## Ga_W defect in a free-standing 2H-WSe2 monolayer
r2SCAN+rVV10 results
remark: not checked against measurements
formation energy when neutral (from solid Ga and bcc W): 3.60 eV

## chlorine-for-sulfur substitution paired with a neighbouring sulfur vacancy within the same sulfur sublayer of free-standing 1L 2H-MoS2
HSE06 results
remark: not checked against measurements
formation energy when neutral (from Cl2 gas and α-S): 3.63 eV

## substitutional C on the S site in a freestanding puckered GeS monolayer
HSE06 results
remark: not checked against measurements
formation energy when neutral (from graphite and α-S): 4.09 eV

## h-BN (monolayer, free-standing), defect: O_N
r2SCAN+rVV10 results
remark: a lower bound, as the guest's own compounds aren't counted; not checked against measurements
formation energy when neutral (B-rich, with O from O2 gas): -1.30 eV
formation energy when neutral (N-rich, with O from O2 gas): 1.39 eV

## S adatom on a freestanding 2H-MoSe2 monolayer
rev-vdW-DF2 results
remark: not checked against measurements
formation energy when neutral (from α-S): 1.28 eV

## La_W defect in a free-standing 2H-WS2 monolayer
r2SCAN+rVV10 results
remark: not checked against measurements
formation energy when neutral (from double-hcp La and bcc W): 2.33 eV

## (O2)_Se substitutional defect in an isolated InSe monolayer
HSE06 results
remark: not checked against measurements
formation energy when neutral (from O2 gas and solid Se): -2.32 eV

## C substitutional at the Se site of freestanding single-layer GaSe
rev-vdW-DF2 results
remark: not checked against measurements
formation energy when neutral (from graphite and solid Se): 4.05 eV